We ran r²SCAN on HfO2 in Pca21 (polar orthorhombic structure, axes b < c < a, in shear on (001) along [010], other stresses relaxed) and found that its Hf-O bond length (most elongated bond of this type) under a shear strain of 0% is 2.227 Å, its Hf-O bond length (most elongated bond of this type) under a shear strain of 1.4% is 2.238 Å, its Hf-O bond length (most elongated bond of this type) under a shear strain of 3.5% is 2.258 Å, its Hf-O bond length (most elongated bond of this type) under a shear strain of 7% is 2.301 Å, its Hf-O bond length (most elongated bond of this type) under a shear strain of 8.8% is 2.331 Å and its Hf-O bond length (most elongated bond of this type) under a shear strain of 10.5% is 2.376 Å.